r²SCAN+U gives Ba4 Cu5 O14 Pd1 Y2 (Fmmm, no. 69) a current spin polarization of 60 %. r²SCAN+U predicts that cesium zinc vanadium fluoride (Cs$_{2}$ZnV$_{3}$F$_{12}$) (R$\bar{3}$m, no. 166) has a current spin polarization of 100 %. r²SCAN+rVV10 predicts that potassium cerium tin selenide (K$_{3}$Ce$_{3}$SnSe$_{8}$) (R$\bar{3}$m, no. 166) has a current spin polarization of -41 %. r²SCAN+rVV10 predicts that cesium cerium scandium sulfide (Cs$_{2}$Ce$_{2}$ScS$_{6}$) (C2/m, no. 12) has a current spin polarization of 100 %. r²SCAN+U predicts that Rb2NiRh3F12 (R-3m) has a current spin polarization of -100 %. r²SCAN+rVV10 gives sodium uranium plutonium telluride (Na$_{2}$UPuTe$_{4}$) (P2/m, no. 10) a current spin polarization of 100 %. r²SCAN+U gives Cu2MnV3(PO4)6 (P1) a current spin polarization of 100 %. DFT-r2SCAN predicts that strontium aluminum iridium oxide (Sr$_{6}$AlIr$_{2}$O$_{12}$) (C2/m, no. 12) has a current spin polarization of -100 %. DFT-r2SCAN predicts that KCuCrSe2S (P21/m) has a current spin polarization of 0.0 %. r²SCAN+U gives strontium lanthanum manganese oxide (SrLa$_{2}$Mn$_{2}$O$_{7}$) (I4mm, no. 107) a current spin polarization of 100 %. r²SCAN+rVV10 gives potassium cerium sulfide (KCe$_{3}$S$_{6}$) (P2$_{1}$/m, no. 11) a current spin polarization of 26 %. DFT-r2SCAN gives cesium rhodium oxide (Cs$_{3}$Rh$_{2}$O$_{6}$) (R$\bar{3}$, no. 148) a current spin polarization of -100 %.